According to r2SCAN on r2SCAN+rVV10 geometries, one Kr atom in glassy MgAl2O4 (at one cell's bottleneck, in a ring of 5 Al, 1 Mg and 6 O atoms, centred 1.3 Å from the nearest atom of the undisturbed glass, closest contact Kr to O 2.50 Å) (remark: not checked against measurements; a learned potential made the glass; bonds of the glass change; a lower path may be missing) has a barrier to permeation (highest point of the easiest path through the glass, relative to the free gas) of 6.03 eV and a barrier to diffusion (highest point of the easiest path through the glass, relative to the lowest site) of 3.59 eV.